Task: estimate the MACE-MPA-0 (machine-learned potential) result for tetragonal Hf4Fe3Ir (P4/mmm).
Answer: bulk modulus B_0 149 GPa

Q: What does SevenNet-l3i5 (machine-learned potential) give for trigonal Ca3Mg2Cu2As4 (P-3m1)?
A: The bulk modulus B_0 is 58 GPa.

Task: estimate the PET-OMat-S (machine-learned potential) result for cubic Be4FePb (F-43m).
Answer: bulk modulus B_0 136 GPa

Q: What does SevenNet-0 (machine-learned potential) give for NbNiMo4 (Cmmm) (on the lattice of NbWMo4)?
A: The bulk modulus B_0 is 148 GPa.

Q: What does GGA-PBEsol give for Lu2ScInN (P4/mmm)?
A: The bulk modulus B_0 is 107 GPa.

Task: estimate the SevenNet-l3i5 (machine-learned potential) result for TiNiAl3 (P3m1).
Answer: bulk modulus B_0 96 GPa

Q: What does GGA-PBEsol give for hexagonal CePdSi (P63/mmc)?
A: The bulk modulus B_0 is 110 GPa.

Q: What does PET-MAD-S 1.6+D3(BJ) (machine-learned potential) give for orthorhombic CsRbAu2SSe (Amm2)?
A: The bulk modulus B_0 is 17 GPa.

Task: estimate the MACE-MPA-0+D3(BJ) (machine-learned potential) result for tetragonal Mg2CuGaSe4 (I-4).
Answer: bulk modulus B_0 57 GPa

Task: estimate the GGA-PBEsol result for tetragonal SrNi2SiGe (I4mm).
Answer: bulk modulus B_0 83 GPa

Task: estimate the GGA-PBEsol result for tetragonal Fe2Ni9Ge (P4/mmm).
Answer: bulk modulus B_0 220 GPa

Task: estimate the MACE-MPA-0 (machine-learned potential) result for orthorhombic La2TaN3O (Immm).
Answer: bulk modulus B_0 176 GPa